First-principles data

[PBE+D3(BJ)] Ga4TeSeS2 in P3m1, -1% biaxial strain in the (0001) plane: min. optical phonon freq. at Γ (imag. as negative) = 20.98 cm^-1
[PET-OMat-S (machine-learned potential)] Sc2InBN4 in Cmmm: min. optical phonon freq. at Γ (imag. as negative) = -620.0 cm^-1
[PET-MAD-S 1.6 (machine-learned potential)] tetragonal WSnS5 in I4mm, No. 107: min. optical phonon freq. at Γ (imag. as negative) = 11.98 cm^-1
[LDA] tetragonal ordered W0.5Mo0.5O3 in P4mm, No. 99, at 1.5 GPa: min. optical phonon freq. at Γ (imag. as negative) = -791.0 cm^-1
[r2SCAN] tetragonal ordered Sc0.8Al0.2N in I4/mmm, No. 139, at 10 GPa: min. optical phonon freq. at Γ (imag. as negative) = 84.57 cm^-1
[PET-OMAD-S (machine-learned potential)] In5AlP6 in P-4m2: min. optical phonon freq. at Γ (imag. as negative) = 48.07 cm^-1
[GFN1-xTB (tight binding)] PbSe, sheet: min. optical phonon freq. at Γ (imag. as negative) = 42.53 cm^-1
[PET-OMAD-S (machine-learned potential)] orthorhombic WZrC in Ima2, No. 46: min. optical phonon freq. at Γ (imag. as negative) = 136.6 cm^-1
[LDA] trigonal Se in P3121, No. 152, +1% equibiaxial strain in (0001) (remark: doubtful: it relaxed to a cell whose proportions differ from the given one's by over 8%): min. optical phonon freq. at Γ (imag. as negative) = 133.3 cm^-1
[PBEsol] CuPt-ordered In0.5Ga0.5Sb: min. optical phonon freq. at Γ (imag. as negative) = 35.00 cm^-1
[SevenNet-0 (machine-learned potential)] rhombohedral ZnFeTe2 in R3m, No. 160 (remark: not the ground state): min. optical phonon freq. at Γ (imag. as negative) = 39.52 cm^-1
[MACE-MPA-0 (machine-learned potential)] Mg2BiBr in R-3m: min. optical phonon freq. at Γ (imag. as negative) = -50.41 cm^-1